Task: estimate the OFR2 result for the (100) IrPdGe2 surface (space group Pmn2_1) (5.4 Å thin film).
Answer: density of states within about 0.2 eV of the Fermi level 0.412 states/eV per atom